{"formula": "C15 NbCr2", "sg": "Fd-3m", "xc": "r2SCAN meta-GGA", "formation energy [eV per atom]": 0.15, "experimental value": "formation enthalpy -5 kcal/mol (298 K)"}